## MoNi3Ge2Si2 [Amm2]
SevenNet-0 (machine-learned potential) results
bulk modulus K: 179 GPa

## tetragonal LiPtPd$_2$ [P4/mmm]
PET-OMat-S (machine-learned potential) results
bulk modulus K: 149 GPa

## Fe3PtMn4 [Pmmm]
PET-OMat-S (machine-learned potential) results
bulk modulus K: 65 GPa

## monoclinic Au$_2$HgSiS$_3$Se [Cm]
MACE-MPA-0 (machine-learned potential) results
remark: doubtful: it relaxed to a cell whose proportions differ from the given one's by over 8%
bulk modulus K: 21 GPa